Computed values

crystal & functional & remark & result \\
\hline
cobalt monosilicide/InGaP$_2$(001) Schottky contact & r2SCAN with HSE06 band edges & this method failed a lab check: a barrier's change between two contacts on one III–V crystal; this method failed a lab check: a barrier's change between two nitrides or other such compounds on Si or Ge & φ$_{Bn}$ 0.822 eV; φ$_{Bp}$ 0.911 eV \\
platinum(111)/indium nitride (0001)A & r2SCAN+rVV10 with HSE06 band edges & this method failed a lab check: a barrier's change between two metals on one substrate & φ$_{Bn}$ -0.197 eV; φ$_{Bp}$ 0.881 eV \\
iridium(001) on yttrium orthoaluminate (001) (orthorhombic perovskite type) & r2SCAN+rVV10 with HSE06 band edges & - & φ$_{Bn}$ 4.04 eV \\
zirconium diboride (10-11)/gallium phosphide (110) & r2SCAN+rVV10 with HSE06 band edges & this method failed a lab check: a barrier's change between two metals on one substrate & φ$_{Bn}$ 1.10 eV; φ$_{Bp}$ 1.11 eV \\
titanium nitride (100)/Ga$_4$GeO$_8$(001), coincidence cell 2 & r2SCAN+rVV10 with HSE06 band edges & this method failed a lab check: a barrier's change between two metals on one substrate & φ$_{Bn}$ -0.188 eV; φ$_{Bp}$ 4.44 eV \\
aluminum(110)/trigonal lanthanum oxide (01-11) & r2SCAN+rVV10 with HSE06 band edges & this method failed a lab check: a barrier's change between two metals on one substrate & φ$_{Bn}$ 1.48 eV; φ$_{Bp}$ 3.79 eV \\
hexagonal cobalt(10-11)/calcium metaantimonate (11-20) & r2SCAN+rVV10 with HSE06 band edges & this method failed a lab check: a barrier's change between two metals on one substrate & φ$_{Bn}$ 0.775 eV; φ$_{Bp}$ 4.03 eV \\
hexagonal cobalt(0001)/magnesium titanate (0001) & r2SCAN+rVV10 with HSE06 band edges & this method failed a lab check: a barrier's change between two metals on one substrate & φ$_{Bn}$ 1.95 eV; φ$_{Bp}$ 3.31 eV \\
dimolybdenum carbide (010)/MgO$_2$H$_2$(0001) & r2SCAN+rVV10 with HSE06 band edges & this method failed a lab check: a barrier's change between two metals on one substrate & φ$_{Bn}$ 1.79 eV; φ$_{Bp}$ 4.75 eV \\
single-layer tin disulfide/AuIn$_2$(111) interface & r2SCAN+rVV10 with HSE06 band edges & this method failed a lab check: a barrier's change between two contacts, against spectra & φ$_{Bn}$ 0.206 eV; φ$_{Bp}$ 2.26 eV \\
P63/mmc Hf2S(0001) on Fm-3m SrTe(100), fit 2 & r2SCAN+rVV10 with HSE06 band edges & this method failed a lab check: a barrier's change between two metals on one substrate & φ$_{Bn}$ 0.160 eV; φ$_{Bp}$ 2.04 eV \\
Er3Si5 on AlSb(001) & r2SCAN with HSE06 band edges & this method failed a lab check: a barrier's change between two contacts on one III–V crystal; this method failed a lab check: a barrier's change between two nitrides or other such compounds on Si or Ge; 4f levels left out & φ$_{Bn}$ 0.709 eV; φ$_{Bp}$ 0.863 eV \\